compound & symmetry & functional & DOS at EF [per eV per atom] \\
\hline
orthorhombic yttrium gold silicide Y3Au2Si3 & Cmcm, orthorhombic & r²SCAN & 0.38 \\
HfZrNbAu & P4mm & r²SCAN & 0.91 \\
Cu6FeSnS8 & F-43m & r²SCAN & 0.56 \\
orthorhombic intermetallic Ta6NbRh & Amm2, orthorhombic & r²SCAN & 0.70 \\
monoclinic intermetallic SrZn2In3 & C2/m, monoclinic & r²SCAN & 0.33 \\
tetragonal barium magnesium antimonide BaMgSb2 & I4/mmm, tetragonal & r²SCAN+rVV10 & 0.16 \\
orthorhombic platinum silver phosphide Pt5AgP2 & Immm, orthorhombic & r²SCAN & 0.46 \\
orthorhombic intermetallic YMgRhIn3 & Pmma, orthorhombic & r²SCAN & 0.32 \\
tetragonal platinum aluminum silicide Pt2AlSi & P4mm, tetragonal & r²SCAN & 0.31 \\
filled skutterudite CaFe4P12 & - & r²SCAN & 0.43 \\
orthorhombic intermetallic ScZr5Ru6 & Cmmm, orthorhombic & r²SCAN & 0.23 \\
tetragonal calcium tantalum iridium germanide Ca2TaIr4Ge3 & P-4m2, tetragonal & r²SCAN & 0.58 \\
orthorhombic lanthanum zinc germanide La2Zn3Ge & Pmm2, orthorhombic & r²SCAN & 0.66 \\
Nb4Rh5Ir & P-1 & r²SCAN & 0.70 \\
hexagonal Cr4 Ge1 N2 Sn1 & P-6m2, hexagonal & r²SCAN & 0.13 \\
costibite CoSbS & Pmn21 & r²SCAN & 0.044 \\
tetragonal Bi3 Ge1 Pd12 & P4/mmm, tetragonal & r²SCAN & 0.69 \\
Ti8PtAg3 & P4/mmm & r²SCAN & 0.52 \\
SrRuGe3 & I4mm & r²SCAN & 0.53 \\
orthorhombic lanthanum gold zinc silicide La3Au2Zn2Si4 & Immm, orthorhombic & r²SCAN & 0.40 \\
tetragonal magnesium manganese iridium boride Mg2MnIr5B2 & P4/mbm, tetragonal & r²SCAN & 0.28 \\
Mn12P5 & I4/m & r²SCAN & 0.39 \\
monoclinic sodium barium calcium nitride Na21Ba14CaN6 & C2/m, monoclinic & r²SCAN & 0.45 \\
tetragonal intermetallic Zr2Al & I4/mcm, tetragonal & r²SCAN & 0.94 \\
rhombohedral yttrium platinum telluride Y2PtTe & R-3m, rhombohedral & r²SCAN+rVV10 & 0.59 \\
La5In4Al & P4/mmm & r²SCAN & 0.40 \\
orthorhombic lanthanum germanide La3Ge4 & Cmcm, orthorhombic & r²SCAN & 0.42 \\
orthorhombic intermetallic BaMg4Zn2 & Cmmm, orthorhombic & r²SCAN & 0.58 \\
cubic intermetallic Ca12Zn6Ga & Im-3, cubic & r²SCAN & 0.47 \\
cubic intermetallic MgRuPtAl & F-43m, cubic & r²SCAN & 0.29 \\
hexagonal intermetallic Hf3Rh2Sn3 & P-62m, hexagonal & r²SCAN & 0.47 \\
monoclinic intermetallic Ni6Cu5In & P2/m, monoclinic & r²SCAN & 0.66 \\